First-principles data

Compound & Symmetry & experiment & Method & Remark & Theoretical band gap [eV] \\
\hline
orthorhombic Ca3Al2Ge2 & Immm, no. 71 & - & GGA-PBE & - & 0.00 \\
orthorhombic Li3OI & Cmcm, no. 63 & - & DD-r2SCANH with spin-orbit coupling & - & 5.09 \\
monoclinic KHgSbS3 & P2_1/c, no. 14 & - & HSE & - & 2.11 \\
Ba3GeO5 & P4/ncc & - & HSE & - & 4.68 \\
cubic NbNi4Ir & F-43m, no. 216 & - & GGA-PBE & - & 0.00 \\
orthorhombic CsErSiS4 & P2_12_12_1, no. 19 & - & HSE & 4f levels left out & 3.97 \\
BiTiO3Cl & C2/m & - & HSE & - & 3.78 \\
defect chalcopyrite ZnGa2S4 & - & - & HSE & - & 3.60 \\
hexagonal Ca2CuCd2P3 & P-6m2, no. 187 & - & r2SCAN+rVV10 & - & 0.08 \\
ThAu3 & Pmmn & - & r²SCAN & - & 0.00 \\
rutile (TiO2) & - & band gap = 3.0 eV (rutile, bulk) & HSE & - & 3.38 \\
cubic CdF2 & - & band gap = 8.0 eV (approximate value) & HSE & - & 5.21 \\